First-principles data

Crystal; Case; Functional; Remark; Result
an O vacancy near the interface of Al2SiO5 on GaN(0001); 2.4 Å into the amorphous Al2SiO5 from interface 1, the Ga face, (0001), of GaN against Al2SiO5, total charge 0, reaction: Si-Si + H2 → Si-H + H-Si; HSE06 hybrid DFT; "one path at one site in one model; not checked against measurements"; "transition-state energy relative to the isolated neutral site and gas-phase H2 1.83 eV; energy of the reaction-path end point relative to the neutral site and H2 at infinite separation -0.84 eV"
a regular Si-O bond near the interface of SiO2 on the polar faces of Al0.25Ga0.75N; 1.4 Å into the amorphous SiO2 from interface 2, the N face, (000-1), of Al0.25Ga0.75N against SiO2, total charge 0, reaction: Si-O + H2 → Si-H + H-O; r2SCAN meta-GGA; "one path at one site in one model; the bonds that change differ from those named; not checked against measurements"; transition-state energy relative to the isolated neutral site and gas-phase H2 2.95 eV
an O vacancy near the interface of amorphous HfO2 on amorphous SiO2 (model 2); 0.3 Å into the amorphous HfO2 from interface 1, total charge 0, reaction: the O vacancy + H2 → 2 H on its cations; HSE06 hybrid DFT; "one path at one site in one model; the H2 is bound to the site; may include a change elsewhere in the stack; not checked against measurements"; "transition-state energy relative to the isolated neutral site and gas-phase H2 0.97 eV; energy of the reaction-path end point relative to the neutral site and H2 at infinite separation -0.36 eV"